optB88-vdW//r2SCAN+rVV10 run on a-Si3N4 with 4.3 NH2/nm² and 4.3 NH/nm², reaction N-H* + HfCp(OMe)3 → N-Hf(OMe)3* + CpH (HfCp(OMe)3 = (cyclopentadienyl)trimethoxohafnium), surface cell area 1.16 nm² (remark: r2SCAN+rVV10 missed its lab check on barriers; its edge-sharing tetrahedra may be unusually reactive; one patch of a glass that a learned potential made; the slab has a lower form) finished: activation barrier from the adsorbed state = 1.14 eV, E_TS relative to the separated reactants = -0.17 eV
HSE06-D3(BJ)//r2SCAN+rVV10 run on F-covered SiO2(0001) (α-quartz, 9.7 F/nm²), etch step (*O)SiF3 + HF(g) → *OH + SiF4(g) (HF breaking the last Si-O back bond; once the site has reacted with 1 HF), cell area 1.44 nm² (remark: r2SCAN+rVV10 missed its lab check on barriers) finished: activation energy from the adsorbed state = 1.21 eV, TS energy relative to isolated reactants = 0.97 eV, energy barrier for the back reaction from the adsorbed product complex = 1.46 eV
optB88-vdW//r2SCAN+rVV10 run on amorphous TiO2 surface bearing 4.1 OH groups per nm², reaction O-H* + butanal → O-(butanal·H)*, surface cell area 1.46 nm² (remark: r2SCAN+rVV10 missed its lab check on barriers; one patch of a glass that a learned potential made) finished: activation barrier from the adsorbed state = 0.72 eV, E_TS relative to the separated reactants = -0.52 eV
ωB97M-V//r2SCAN+rVV10 run on Si0.5Ge0.5(100)-(2×1) with one F per dimer atom, etch step (*Si)2(*SiF)GeF + HF(g) → (*Si)(*SiF)GeF2 + *SiH (HF breaking the Ge-Si back bond), one Ge at the site coordinated before the step to F at 1.74 Å and Si at 2.40, 2.41 and 2.46 Å, 1.22 nm² simulation cell (remark: r2SCAN+rVV10 missed its lab check on barriers; one random arrangement of the alloy) finished: activation energy from the adsorbed state = 2.05 eV, transition state energy with respect to the separated reactants = 1.48 eV, reverse activation energy = 1.47 eV
rev-vdW-DF2//r2SCAN+rVV10 run on Si(100) (2×1) surface with two H per dimer, one on each dimer atom, reaction Si-H* + HfCl4 → Si-Cl* + HfHCl3 (ligand's swap with surface hydrogen), 1.18 nm² supercell (remark: not checked against measurements) finished: activation energy from the adsorbed state = 1.10 eV, E_TS relative to separated reactants = 0.69 eV, reverse barrier height with respect to the products in their adsorbed state = 0.17 eV, effective energy barrier including the desorption step (largest climb from any state to any later state) = 1.52 eV
r2SCAN+rVV10 run on pristine TiN(100), reaction [C6H6N]* + Ru(tmm)(CO)3 → [C6H6N]Ru(tmm)(CO)2* + CO (Ru(tmm)(CO)3 = tricarbonyl(trimethylenemethane)ruthenium) at a full inhibitor layer of aniline (bound by aniline → C6H6N* + ½ H2; 4.5 per nm²), surface cell area 1.78 nm² (remark: not checked against measurements; from a constrained structure, not a true saddle; its electronic state is in doubt) finished: activation barrier from the adsorbed state = 5.72 eV
rev-vdW-DF2//r2SCAN+rVV10 run on hydrogen-passivated germanium (110) surface outside the reaction site, reaction SiH2Cl2(g) → SiHCl2* + H* (dissociative adsorption) at two bonded surface atoms (bare Ge and bare Ge), 1.36 nm² supercell (remark: r2SCAN+rVV10 missed its lab check on barriers) finished: activation energy from the adsorbed state = 0.89 eV, E_TS relative to separated reactants = 0.55 eV, reverse activation energy = 1.87 eV, energetic span δE, max(E_j − E_i) with state j after state i = 0.89 eV
HSE06-D3(BJ)//r2SCAN+rVV10 run on otherwise H-covered 4H-SiC(0001), reaction N2(g) → N2* (addition to dangling bonds; one N atom bonds to each site) at two neighbouring top atoms (bare Si and bare Si), 0.98 nm² cell (remark: r2SCAN+rVV10 missed its lab check on barriers; a spin crossing wasn't calculated; its electronic state is in doubt) finished: activation energy from the adsorbed state = 0.12 eV, E_TS relative to separated reactants = 0.02 eV, reverse activation energy = 0.74 eV, energetic span δE, max(E_j − E_i) with state j after state i = 0.13 eV
rev-vdW-DF2//r2SCAN+rVV10 run on clean GaN(10-10), etch step *NH + HBr(g) → Br (on 1 Ga) + *NH-H (HBr splitting its H-Br bond; once the site has reacted with 1 HBr), cell area 0.99 nm² (remark: not checked against measurements) finished: activation energy from the adsorbed state = 0.48 eV, TS energy relative to isolated reactants = 0.00 eV, reverse activation energy = 1.55 eV
RPBE//r2SCAN+rVV10 run on hydroxylated monoclinic HfO2(001), with 7.6 bridging OH per nm², reaction O-H* + TaCl5 → O-TaCl4* + HCl (first ligand exchange), 1.06 nm² cell (remark: r2SCAN+rVV10 missed its lab check on barriers; a lower path may exist) finished: activation energy from the adsorbed state = 0.91 eV, E_TS relative to separated reactants = 0.99 eV, effective energy barrier including the desorption step (largest climb from any state to any later state) = 0.99 eV
rev-vdW-DF2//r2SCAN+rVV10 run on amorphous MoO3 with 4.1 OH per nm² (a model of molybdenum's native oxide), reaction butanal → C4H7O* + H* (by C-H scission), 1.46 nm² cell (remark: r2SCAN+rVV10 missed its lab check on barriers; from a constrained structure, not a true saddle; its electronic state is in doubt; one patch of a glass that a learned potential made) finished: activation barrier from the adsorbed state = 2.16 eV, E_TS relative to the separated reactants = 1.19 eV
HSE06-D3(BJ)//r2SCAN+rVV10 run on otherwise clean GaAs(110), reaction PH3(g) + CH3* → PH2* + CH4(g) (exchange with a surface group; the molecule's H atom bonds to the surface group's C atom, and the rest of the molecule stays on the surface) at a surface Ga atom, a neighbouring As bears H, 1.35 nm² cell (remark: not checked against measurements) finished: activation energy from the adsorbed state = 1.23 eV, E_TS relative to separated reactants = 0.18 eV, reverse barrier height with respect to the products in their adsorbed state = 1.24 eV